| Crystal | Symmetry | Case | Method | Remark | Result |
|---|---|---|---|---|---|
| ScZrRu2(110) slab | Fm-3m, cubic | t_film = 9.0 Å | WC | - | mean density of states in a window of roughly ±0.2 eV centred on EF 0.929 states/eV per atom |
| Ti6SnSb2 | P-62m | (10-10) surface, 6.2 Å film | DFT-PBEsol | - | mean density of states in a window of roughly ±0.2 eV centred on EF 1.800 states/eV per atom |
| PtHg | P4/mmm | (110) surface, 16.8 Å film | SG4 | doubtful | mean density of states in a window of roughly ±0.2 eV centred on EF 0.347 states/eV per atom |
| La4Zn3Ga | R-3m, rhombohedral | - | DFT-PBEsol | - | mean density of states in a window of roughly ±0.2 eV centred on EF 1.010 states/eV per atom; Hill shear modulus 27.30 GPa; E_Hill 70.06 GPa; elastic constant C11 98.60 GPa; elastic constant C12 35.39 GPa; elastic constant C13 27.72 GPa |
| PtCu2(10-10) slab | P-3m1, trigonal | t_film = 9.2 Å | r2SCAN+D3(BJ)-ATM+SOC | - | mean density of states in a window of roughly ±0.2 eV centred on EF 0.490 states/eV per atom |
| La3Co2Ge4 | C2/m | (010) surface, 8.3 Å film | BEEF-vdW | - | mean density of states in a window of roughly ±0.2 eV centred on EF 0.918 states/eV per atom |
| Pd2PtSn2 | Cmc21 | - | r2SCAN+D3(BJ)-ATM | - | mean density of states in a window of roughly ±0.2 eV centred on EF 0.326 states/eV per atom |
| BaMgAg | Pnma | (001) surface, 13.5 Å film | rev-vdW-DF2 | - | mean density of states in a window of roughly ±0.2 eV centred on EF 0.693 states/eV per atom |